Computed values

Q: What does PET-OMAD-S (machine-learned potential) give for Sc2RuIn (P4/mmm) (at 6 gigapascals) (remark: without LO-TO splitting)?
A: The highest Γ-point phonon frequency is 311 cm-1.

Q: What does PBEsol give for CaRh2O6 (P-31m) (remark: without LO-TO splitting)?
A: The highest Γ-point phonon frequency is 618 cm-1.

Q: What does HSE06 give for SiGe7 (P-4m2) (remark: without LO-TO splitting)?
A: The highest Γ-point phonon frequency is 404 cm-1.

Q: What does SevenNet-0 (machine-learned potential) give for SrCaAu2Ga2 (P-3m1) (uniaxial strain ∥ [1-100]: +0.75%) (remark: without LO-TO splitting)?
A: The highest Γ-point phonon frequency is 175 cm-1.

Q: What does GFN1-xTB (tight binding) give for Pd7Cd (Fm-3m) (remark: without LO-TO splitting)?
A: The highest Γ-point phonon frequency is 190 cm-1.

Q: What does PET-OMat-S (machine-learned potential) give for TiCuAl2 (P4/mmm) (remark: without LO-TO splitting)?
A: The highest Γ-point phonon frequency is 365 cm-1.

Q: What does PBEsol give for MnZnSi (P4/nmm) (remark: not the ground state; without LO-TO splitting)?
A: The highest Γ-point phonon frequency is 385 cm-1.

Q: What does PBEsol give for Zr2Ta2Au (I4/mmm) (remark: without LO-TO splitting)?
A: The highest Γ-point phonon frequency is 192 cm-1.